Simulation summary

With PBEsol, we obtain for BiCd₂AcO₆ (space group R3, No. 146) (R3 configuration, 62% heteroatomic pairs) a total energy minus that of the R3 configuration in which 71% of pairs are unlike of 0.459 meV atom⁻¹.
Calculations on SnLa₂SrO₆ (space group R3, No. 146) (R3 configuration, 62% heteroatomic pairs) with r2SCAN (remark: doubtful: a label or description may not fit the structure that was computed) yield a total energy minus that of the R3 configuration in which 71% of pairs are unlike of -9.614 meV atom⁻¹.